Within r2SCAN0, SrSc4Si5O17 (P2_1/m, #11) is found to have a formation energy of -3.50 eV per atom.